Crystal	Case	Functional	Remark	Outward supercell dipole with surface-bound products minus that of the starting surface [e Å]
(2×1) Si(100) with one iodine atom chemisorbed on each atom of the surface dimers	etch step (*Si)2(*SiI)SiI + I2(g) → (*Si)(*SiI)SiI2 + *SiI (I2 breaking the Si-Si back bond), 1.18 nm² slab model	r2SCAN+rVV10	a ligand bridges two atoms, which the equation doesn't show; includes the strain of a crowded layer	-0.09